formula  system  functional  remark  result
grain-boundary diffusion of As along the Σ11 (113)[1-10] symmetric tilt boundary of fcc Ir  -  PBEsol  the same calculation in r2SCAN missed its lab check  Q along [1-10] (formation + migration) 2.83 eV
Ta grain-boundary diffusion in the (10-13)[1-210] symmetric tilt GB of HCP Ru  -  PBEsol  the same calculation in r2SCAN missed its lab check  Q along [1-210] (formation + migration) 3.67 eV; Q along [30-3-2] (formation + migration) 5.35 eV; minimum activation energy over directions, referenced to bulk diffusion -1.69 eV; lowest grain-boundary diffusion activation energy relative to bulk, including the segregation energy -2.29 eV
migration of nitrogen in the plane of the coincidence interface between Cu(111) and the Ti-terminated (111) face of TiN  4:3 lattice match, 30° rotation, strains of -2.4% and -2.4% in TiN  r²SCAN  this method missed its lab check; an idealized interface  Q along [-101] (formation + migration) 0.84 eV; Q along [1-21] (formation + migration) 0.84 eV; minimum activation energy over directions, referenced to bulk diffusion -0.24 eV; lowest grain-boundary diffusion activation energy relative to bulk, including the segregation energy -3.36 eV
Co diffusion in bulk fcc Rh  -  PBEsol  the same calculation in r2SCAN missed its lab check  activation enthalpy of diffusion, including any defect formation enthalpy 3.79 eV